Simulation summary

1. LiMg2Hg (space group Fm-3m): LDA density of states within about 0.2 eV of the Fermi energy 0.255 states/eV per atom, Fermi-surface average of vF 11.10 10⁵ m/s